crystal	case	method	remark	result
bare Si(001)-2×1	band of the bend of SiH bonded to two Cl and Si (the lower in wavenumber of 2 such; one mode per cell) at the reacting site after the step SiH2Cl2(g) → SiHCl2* + H* (at the two atoms of one dimer (bare Si and bare Si)), A_cell = 2.4 nm²	DFT (PBEsol)	not checked against measurements; the product may have lower forms; rough, from few k-points	total in-plane IR intensity per cell (both components added) 87 km/mol
a-SiO2 (4.1 OH/nm²)	band of the Hf-N stretch of N bonded to two C and Hf (mixed with the rock of CH3 bonded to C; 2 modes per cell) at the reacting site after the step O-H* + O-Hf(NEtMe)3* → (O)2Hf(NEtMe)2* + HNEtMe (earlier: Hf(NEtMe)4 binds at O-H and loses NEtMe as HNEtMe), A_cell = 1.5 nm²	r2SCAN+rVV10	not checked against measurements; one small patch, and a learned potential made the glass; the product may have lower forms	IR intensity per cell with the field normal to the surface 11 km/mol